Simulation summary

We ran PET-OMat-S (machine-learned potential) on Ca6BiPbN2 [Fm-3m, no. 225] and found that its V/N is 24 Å3/atom.
We ran GW (G0W0@LDA) on α-caesium lead iodide [Pm-3m, no. 221] and found that its calculated bandgap is 2.0 eV.
When LiPt2 [Fd-3m, no. 227] is calculated with PET-OMAD-S (machine-learned potential), the longitudinal wave velocity of the polycrystalline aggregate is 4.457 km/s, the transverse sound velocity vt of the polycrystalline aggregate is 2.468 km/s and the Debye temperature ΘD from the average sound velocity is 321.5 K.
When ordered Mo2Se0.5S0.5 [P3m1, no. 156] is calculated with LDA, the density of states within about 0.4 eV of the Fermi energy is 0.834 states/eV per atom.